Calculated properties

With r2SCAN+D3(BJ)-ATM, we obtain for N4S5 [P21] an electron effective mass m* of 1.56 m_0. Calculations on monoclinic Cu2MgS4Si [Pc] with r²SCAN yield an electron effective mass m* of 0.27 m_0.